otherwise H-covered 4H-SiC(0001) with bilayer steps, reaction AlCl3(g) → AlCl2* + Cl* (dissociative adsorption) at two neighbouring atoms of a step's edge (bare C and bare C), 2.62 nm² cell | r2SCAN+rVV10 (remark: the saddle covers only a later part of the step) | d(Al–C) at the TS (bond formed): 2.01 angstrom | d(Cl–C) at the TS (bond formed): 1.84 angstrom | R(Al-Cl) in the transition-state geometry, bond broken: 2.96 angstrom | lower bound on the TS imaginary frequency: 51 cm-1